* Rh(EtCp)(chd) adsorbed on Rh(211) precovered with 7.9 NH per nm², 1.78 nm² cell, chd: 1,3-cyclohexadiene: rev-vdW-DF2 maximum C-C bond length within the adsorbate 1.54 angstrom, r_max(Rh–C), adsorbate-internal bonds 2.32 angstrom